Calculated properties

Formula; System; Functional; Remark; Result
amorphous SiO2 with one OH group to six Si (modelled as Si36O75H6); reaction Si-OH + HCl → Si-Cl + H2O of one molecule with one Si-OH bond, at one 1.62 Å bond picked for a low transition state, with the attacked Si bonded to 4 O, and the leaving O to 1 H and 1 Si at an angle of 118° to the bond, at the transition state; r2SCAN+rVV10; "the glass is a bond-switching model; a higher saddle may lie on the way"; "QTAIM charge of the attacked Si center 3.22 e; Bader charge on the leaving O atom -1.44 e; partial charge (Bader) on the molecule's Cl -0.74 e; Bader charge on the transferred H atom 0.67 e"
densified non-crystalline SiO2; reaction Si-O + H2O → Si-OH + H-O of one molecule with one Si-O bond, at one 1.61 Å bond picked as typical, with the attacked Si bonded to 4 O, and the leaving O to 2 Si at an angle of 143° to the bond, in the product; r2SCAN+rVV10; the glass is a bond-switching model; "QTAIM charge of the attacked Si center 3.26 e; Bader charge on the leaving O atom -1.44 e; partial charge (Bader) on the molecule's O -1.44 e; Bader charge on the transferred H atom 0.64 e"
hydrogenated amorphous silicon carbonitride (SiCN:H) with 39% H (modelled as Si36N22C28H54); reaction Si-H + CH3OH → Si-OCH3 + H2 of one molecule with one Si-H bond, at one 1.49 Å bond picked as typical, with the attacked Si bonded to 1 H, 2 N and 1 C, and the leaving H to 1 Si, before the molecule comes; r2SCAN+rVV10; the glass is a bond-switching model; "QTAIM charge of the attacked Si center 2.91 e; Bader charge on the leaving H atom -0.68 e"
carbon-doped oxide (SiCOH) with two CH3 for every three Si (amorphous Si27C18O45H54 model); reaction Si-CH3 + NH3 → Si-NH2 + CH4 of one molecule with one Si-CH3 bond, at one 1.83 Å bond picked for a low transition state, with the attacked Si bonded to 3 O and 1 C, and the leaving C to 3 H and 1 Si at angles of 110°, 110° and 113° to the bond, at the transition state; r2SCAN+rVV10; the glass is a bond-switching model; "QTAIM charge of the attacked Si center 3.19 e; Bader charge on the leaving C atom -0.45 e; partial charge (Bader) on the molecule's N -1.51 e; Bader charge on the transferred H atom 0.46 e"
hydrogenated amorphous silicon carbide (SiC:H) with 42% H (modelled as Si40C44H60); reaction Si-H + HF → Si-F + H2 of one molecule with one Si-H bond, at one 1.51 Å bond picked as typical, with the attacked Si bonded to 1 H and 3 C, and the leaving H to 1 Si, with the molecule beside it, before it reacts; r2SCAN+rVV10; the glass is a bond-switching model; "QTAIM charge of the attacked Si center 2.76 e; Bader charge on the leaving H atom -0.67 e; partial charge (Bader) on the molecule's F -0.78 e; Bader charge on the transferred H atom 0.71 e"
F-doped silicon oxide (SiOF) with 7 at.% F (amorphous Si36F8O68 model); reaction Si-F + H2 → Si-H + HF of one molecule with one Si-F bond, at one 1.58 Å bond picked for a low product, with the attacked Si bonded to 1 F and 3 O, and the leaving F to 1 Si, in the product; r2SCAN+rVV10; the glass is a bond-switching model; "QTAIM charge of the attacked Si center 3.13 e; net atomic charge of the molecule's attacking H from Bader analysis -0.65 e"
amorphous carbon-doped silicon oxide (SiCOH) with a methyl/Si molar ratio of unity (represented by Si22C22O33H66); reaction Si-O + NH3 → Si-NH2 + H-O of one molecule with one Si-O bond, at one 1.63 Å bond picked as typical, with the attacked Si bonded to 3 O and 1 C, and the leaving O to 2 Si at an angle of 148° to the bond, in the product; r2SCAN+rVV10; the glass is a bond-switching model; "QTAIM charge of the attacked Si center 3.12 e; Bader charge on the leaving O atom -1.51 e; partial charge (Bader) on the molecule's N -1.58 e; Bader charge on the transferred H atom 0.66 e"